Simulation summary

- V2C(111) covered by Cr(110): r2SCAN+rVV10 ideal work of separation (W_sep) 3.39 J m-2, work of adhesion (capped at twice the metal surface energy) 3.39 J m-2, wetting angle θ 85.3 degrees, interfacial separation 1.02 Å
- P-3m1 SnS2(0001)/P6_3/mmc MoTe2(0001) heterojunction: r2SCAN+rVV10 with HSE06 band edges valence band offset (SnS2 relative to MoTe2) -1.78 eV, conduction band offset (SnS2 relative to MoTe2) -0.704 eV
- ZnPS3/ZrS2 van der Waals heterostructure: HSE06 with r2SCAN's spin-orbit shift calculated band gap of ZrS2 1.98 eV, calculated band gap of ZnPS3 3.43 eV
- P6_3/mmc MoS2(0001)/P4_12_12 SiO2(101) interface: r2SCAN+rVV10 shortest distance across the interface 1.61 Å, interface dipole -1.94 eV
- KLaO2 [No. 166], partner: Al(111): r²SCAN adhesion work on the Al(111) surface (r2SCAN meta-GGA) 0.13 J m-2, ratio of work of adhesion to work of cohesion for the interface with Al(111) (DFT-r2SCAN) 0.07, r²SCAN-calculated excess energy per unit area of the interface with Al(111) 1.43 J m-2
- Im-3m Mo(110)/I-42d CuAlS2(101) interface: r2SCAN+rVV10 shortest distance across the interface 2.40 Å, interface dipole 0.0561 eV
- Fm-3m NaCl(100)/Cmc2_1 Bi2GeO5(100) interface: r2SCAN+rVV10 separation work 0.758 J m-2, shortest distance across the interface 2.30 Å, interface dipole -0.811 eV
- Pnma SrHfO3(010)/Fm-3m PbS(100) interface: r2SCAN+rVV10 separation work 1.37 J m-2, shortest distance across the interface 2.64 Å, interface dipole -0.311 eV